Calculated properties

HSE predicts that AlVO3 (R-3, rhombohedral) has a max. atomic moment of 1.50 μ_B, a saturation magnetic polarisation J_s of 0.00 T and an E(lowest non-FM order) − E(FM) of -33.9 meV per magnetic atom.

r²SCAN gives Sc5MgCo4 (R-3m) (remark: the magnetic order is undecided) a max. atomic moment of 1.39 μ_B, a saturation magnetic polarisation J_s of 0.08 T, an absolute value of the spin polarization at E_F of 13 % and an E(lowest non-FM order) − E(FM) of 4 meV per magnetic atom.